Computed values

[PET-MAD scaled to r2SCAN, in a cluster expansion on structures that the potential relaxed and DFT didn't] Ti2B2C (space group R-3m), pair: B C: fractional antisite occupancy at 1000 K from a cluster expansion fitted to a machine-learning interatomic potential and scaled to DFT = 0.0 %, chemical ordering energy from a cluster expansion fitted to a machine-learning potential and rescaled to DFT = 355 meV/atom